Computed values

## wz-AlN:Mg,Zr with 8.33% Mg and 8.33% Zr as percentages of all cation sites, (0001)-oriented film at -2% biaxial strain, single Al40Mg4Zr4N48 special quasirandom structure
r²SCAN+rVV10 results
volume per cation site: 21.27 Å³
c/a ratio: 1.632
mean internal parameter u: 0.3795
mean in-plane stress (positive if tensile): -8.8 GPa

## isolated Sr⁰–Ba⁰ atom pair, lowest state found, a positive value means Ba is the positive end of the dipole
scalar-relativistic r²SCAN results
dipole moment (3.75 Å apart): 0.54 D

## product complex of the gas-phase reaction Ru(C2H5)Cp(CO)2 + SiH(NH2)3 → RuH(C2H5)(CO)2 + Si(NH2)3(cyclo[CHCHCHCHCH]), singlet; second reactant: a molecular model of a hydride on nitride; surface modeled: silicon nitride
PBE0-D3(BJ)//ωB97X-D3(BJ) results
remark: not checked against measurements
enthalpy at 298 K relative to the separated reactants: 100.5 kJ/mol

## ligand redistribution TaCl5(g) + Al(C2H5)3(g) → Ta(C2H5)Cl4(g) + Al(C2H5)2Cl(g)
transition-state theory with Eckart tunneling on PW6B95-D3(BJ)//ωB97X-D3(BJ) results
remark: not checked against measurements; overstated, as the saddle lies below the reactants
log10 of the rate constant in cm³ molecule⁻¹ s⁻¹ (100 °C, high-pressure limit): -9.6
log10 of the rate constant in cm³ molecule⁻¹ s⁻¹ (200 °C, high-pressure limit): -9.6
log10 of the rate constant in cm³ molecule⁻¹ s⁻¹ (300 °C, high-pressure limit): -10.0
log10 of the rate constant in cm³ molecule⁻¹ s⁻¹ (400 °C, high-pressure limit): -10.7

## InAl7N8 (space group No. 8), Bi-on-In substitution, atomically ordered alloy
DD-RSH-CAM results
remark: a charge may not be stable
lowest stable charge: -1 e

## low-k organosilicate glass (SiCOH) with a 1:1 CH3:Si ratio (Si22C22O33H66 supercell), reaction Si-CH3 + H2O → Si-OH + CH4 of one molecule with one Si-CH3 bond, one bond selected for low E_product, r = 1.83 Å, θ(Si–C–X) = 108°/111°/113°, nearest neighbors of attacked Si: 3 O and 1 C, of leaving C: 3 H and 1 Si
r²SCAN+rVV10 results
remark: not checked against measurements; the glass is a bond-switching model
energy of the molecule beside the bond before it reacts (relative to the free gas and the empty glass): -0.14 eV

## [Y(H2O)8]³⁺(aq) + C3H2O4²⁻(aq) ⇌ [Y(C3H2O4)(H2O)5]⁺(aq) + 3 H2O, ligand, in any protonation state: malonate
ωB97M-V/SMD//B3LYP-D4 with 12 explicit outer waters plus a DLPNO-CCSD(T) correction found without them results
remark: the same calculation in ωB97M-V/SMD missed its lab check; the method's mean absolute error on like measurements is 2.3 log units
log10 of the binding constant at 25 °C: 10.3

## baddeleyite (ZrO2), vacancy-vacancy pair (V(Zr)–V(O)), charge -1, spin 1/2, on the O site with 3 Zr at a mean 2.09 Å, about C1 symmetry, nucleus: Zr with 7 O at 2.05 to 2.27 Å, 4.63 Å from the atom with the most spin
hybrid DFT (HSE06) results
remark: this charge is never the stable one; the isotropic part lacks core polarization
axial ⁹¹Zr hyperfine coupling b (A∥ = a + 2b): -0.82 MHz